DFT results

a-InGaZnO$_4$ (low density, 4.75 g/cc), H atom (neighbours In at 1.92 Å (which has 4 O), In at 1.97 Å (4 O); nearest O at 2.69 and 2.72 Å) at an O vacancy holding one H (charge +1; as H on metal; the missing O was bonded to 3 In; nearest metals In at 2.2 Å, In at 2.2 Å, In at 3.0 Å, Zn at 3.2 Å and In at 3.7 Å)
functional: LAK on r2SCAN geometries
remark: such values missed their lab check, which had only other elements; a learned potential made the glass
quadrupole coupling C_Q of ²H: 0.050 MHz
field-gradient asymmetry η: 0.28